Simulation summary

1. non-crystalline Al2O3 with 7.2 surface OH groups per square nanometer, methanethiol adsorbed, 1.11 nm² surface unit cell: optB88-vdW//r²SCAN+rVV10 (remark: not checked against measurements; one patch of a glass that a learned potential made; the slab has a lower form) non-dissociative adsorption energy (negative if bound) -0.83 eV